r2SCAN meta-GGA predicts that the (010) surface of NiCu (space group Pmmn) (ending in NiCu over NiCu) has a magnetic moment within the atomic spheres of the uppermost Ni atoms of 0.84 μB.
r2SCAN meta-GGA gives AlCrLa3S7(100) surface (space group P2_1) (La termination above LaS2) a magnetic moment within the atomic spheres of the uppermost Cr atoms of 3.25 μB.
r2SCAN+U predicts that tavorite vanadium fluorophosphate(11-1) surface (a half layer of O termination above P, a half layer of O and 2 O) has a magnetic moment within the atomic spheres of the uppermost V atoms of 0.80 μB.
r2SCAN meta-GGA predicts that As2Co2Eu(101) surface (space group I4/mmm) (As termination above Co) has a magnetic moment within the atomic spheres of the uppermost Co atoms of 1.24 μB and a magnetic moment within the atomic spheres of the uppermost Eu atoms of 6.77 μB.
r2SCAN+U gives the (001) surface of Sr4ScMoO8 (space group P2/m) (ending in 2 O over 2 Sr) a magnetic moment within the atomic spheres of the uppermost Mo atoms of 0.52 μB.
r2SCAN+U gives rhombohedral iron trifluoride(11-20) surface (space group R-3c) (2 F termination above F) a magnetic moment within the atomic spheres of the uppermost Fe atoms of 3.83 μB.
r2SCAN meta-GGA predicts that MgN2V(110) surface (space group P2/c) (N termination above Mg) has a magnetic moment within the atomic spheres of the uppermost V atoms of 0.55 μB.
r2SCAN+U gives Co2F2O3Te(001) surface (space group Pnma) (Te termination above 2 O (out of O2F2), 2 F (out of O2F2), O and 2 Co) a magnetic moment within the atomic spheres of the uppermost Co atoms of 2.55 μB.
r2SCAN+U gives BaMn2O6Sr(10-10) surface (space group P6_3/mmc) (a half layer of Ba2O2 termination above 2 O) a magnetic moment within the atomic spheres of the uppermost Mn atoms of 2.45 μB.
r2SCAN+U gives a (100)-oriented surface of cavoite (CaO7V3) (Ca termination above 2 O, O and 2 V) a magnetic moment within the atomic spheres of the uppermost V atoms of 0.71 μB.
r2SCAN meta-GGA gives IrNiO4(010) surface (space group Cmmm) (O termination above NiIrO2) a magnetic moment within the atomic spheres of the uppermost Ni atoms of 1.35 μB.
r2SCAN+U predicts that the (11-20) surface of Ba3Cr2WO9 (space group P63/mmc) (ending in 2 O over O) has a magnetic moment within the atomic spheres of the uppermost Cr atoms of 2.24 μB.
r2SCAN meta-GGA predicts that the (100) surface of La2Mg4CoCu (space group Amm2) (ending in half a plane of LaCo over Mg) has a magnetic moment within the atomic spheres of the uppermost Co atoms of 0.03 μB.
r2SCAN meta-GGA gives CoNb4S8(0001) surface (space group P6_3/mmc) (a half layer of Co termination above 4 S) a magnetic moment within the atomic spheres of the uppermost Co atoms of 1.95 μB.
r2SCAN+U predicts that orthorhombic perovskite O3ScV(001) surface (O termination above 2 O and Sc) has a magnetic moment within the atomic spheres of the uppermost V atoms of 1.42 μB.
r2SCAN meta-GGA predicts that Co2MgSi(100) surface (space group P4/mmm) (a half layer of MgSi termination above 2 Co) has a magnetic moment within the atomic spheres of the uppermost Co atoms of 1.17 μB.
r2SCAN+U predicts that a (010)-oriented surface of groatite (CaH2Mn2NaO12P3) (a half layer of H4O4 termination above Na) has a magnetic moment within the atomic spheres of the uppermost Mn atoms of 4.12 μB.
r2SCAN+U gives the (001) surface of BaCrF4 (space group I4/mcm) (ending in half a plane of Cr over 2 F) a magnetic moment within the atomic spheres of the uppermost Cr atoms of 2.96 μB.
r2SCAN meta-GGA predicts that CoNi2(001) surface (space group Immm) (Ni termination above Co) has a magnetic moment within the atomic spheres of the uppermost Ni atoms of 0.93 μB and a magnetic moment within the atomic spheres of the uppermost Co atoms of 2.02 μB.
r2SCAN meta-GGA predicts that the (100) surface of CeSn3 (space group Pm-3m) (ending in half a plane of CeSn over 2 Sn) has a magnetic moment within the atomic spheres of the uppermost Ce atoms of 1.13 μB.
r2SCAN+U predicts that the (001) surface of Rb2Mn(SO4)2·6H2O (space group P21/c) (ending in H (out of OH2) over half a plane of H, OH (out of OH2) and 2 O) has a magnetic moment within the atomic spheres of the uppermost Mn atoms of 4.28 μB.
r2SCAN+U+rVV10 predicts that B2GeNi2O6(0001) surface (space group R-3) (a half layer of Ge termination above BO3) has a magnetic moment within the atomic spheres of the uppermost Ni atoms of 1.68 μB.
r2SCAN+U gives Ba4Fe2O11Y2(110) surface (space group Pmc2_1) (O termination above 2 O) a magnetic moment within the atomic spheres of the uppermost Fe atoms of 2.98 μB.
r2SCAN meta-GGA predicts that BaFMnP(102) surface (space group P4/nmm) (MnF termination above Ba) has a magnetic moment within the atomic spheres of the uppermost Mn atoms of 3.95 μB.
r2SCAN meta-GGA predicts that a (110)-oriented surface of VP4 (vanadium tetraphosphide) (space group C2/c) (a half layer of P termination above P) has a magnetic moment within the atomic spheres of the uppermost V atoms of 1.34 μB.
r2SCAN meta-GGA gives the (10-17) surface of YFe2O4 (space group R-3m) (ending in O over half a plane of Fe and O) a magnetic moment within the atomic spheres of the uppermost Fe atoms of 3.53 μB.
r2SCAN meta-GGA gives the (0001) surface of Mn2S3 (space group R-3) (ending in half a plane of Mn over 3 S) a magnetic moment within the atomic spheres of the uppermost Mn atoms of 3.90 μB.
r2SCAN meta-GGA predicts that GaMnSn(101) surface (space group I4/mmm) (a half layer of Ga termination above a half layer of Mn, a half layer of Ga and Sn) has a magnetic moment within the atomic spheres of the uppermost Mn atoms of 3.85 μB.
r2SCAN+U gives Ba2FeO4(001) surface (space group P2_1/c) (Ba termination above O) a magnetic moment within the atomic spheres of the uppermost Fe atoms of 3.00 μB.
r2SCAN meta-GGA predicts that CrS6Ti3(10-10) surface (space group R-3) (CrS6Ti3 termination above CrS6Ti3) has a magnetic moment within the atomic spheres of the uppermost Cr atoms of 3.28 μB.
r2SCAN meta-GGA predicts that a (111)-oriented surface of CrB (chromium monoboride) (space group Cmcm) (B termination above Cr) has a magnetic moment within the atomic spheres of the uppermost Cr atoms of 1.45 μB.
r2SCAN meta-GGA predicts that Co2Ni(001) surface (space group Cmcm) (Co2Ni termination above Co2Ni) has a magnetic moment within the atomic spheres of the uppermost Co atoms of 2.01 μB and a magnetic moment within the atomic spheres of the uppermost Ni atoms of 0.81 μB.